At the CCSD(T) embedded in MP2 level, AsH<sub>3</sub> bound to a Ge homodimer on the silicon (100) surface at an applied strain of +3% shows a non-dissociative binding energy of 0.583 eV, a hydrogen transfer barrier of 0.535 eV, an E<sub>bind</sub> (dissociative adsorption) of 2.31 eV and an energy gain upon dissociation of 1.73 eV.

At the Serenity (CCSD(T)-in-PBE projector embedding) level, Si(100) with (CH<sub>3</sub>)<sub>2</sub>PH adsorbed at a Ge–Ge surface dimer shows a non-dissociative binding energy of 1.55 eV, a hydrogen transfer barrier of 0.976 eV, an E<sub>bind</sub> (dissociative adsorption) of 2.50 eV and an energy gain upon dissociation of 0.952 eV.